Calculations on Tl2SnF6 (space group Fm-3m) with r2SCAN meta-GGA yield a cell volume per atom of 18.0 Å3/atom.